DFT results

At the PBEsol, on the structure from r²SCANh, of the electrons alone, at long wavelengths level, orthorhombic Lu2W3O12 in Pba2 shows a n_PBEsol of 1.839 and a birefringence Δn calculated with PBEsol of 0.050.